First-principles data

Compound & Space group & Theory & Mass density [g/cm³] & E_hull (compound itself excluded from the hull) [meV per atom] & Atomisation energy per atom [eV per atom] \\
\hline
MgCdZn2Be4Te8 & P1 & DFT-r2SCAN & 5.15 & 26 & 2.99 \\